When the reaction Si2H6* → SiH3SiH2* + H* on Si-terminated tetragonal MoSi2(112) precovered with 5.6 I per nm² (1.24 nm² cell) is calculated with harmonic transition-state theory on optB88-vdW//rev-vdW-DF2 (remark: the same calculation in rev-vdW-DF2 missed its lab check on clean surfaces' barriers; the surface itself rearranges; the barrier may be far too high, as the path may not begin at the reactant's lowest pose; the layer rearranges into a higher form than its reference, and a lower one may exist; the search may have missed a lower arrangement of the layer), the log10 of the forward rate coefficient in s⁻¹ at 200 °C is 1.4, the log10 of the forward rate coefficient in s⁻¹ at 300 °C is 3.1 and the log10 of the forward rate coefficient in s⁻¹ at 400 °C is 4.3.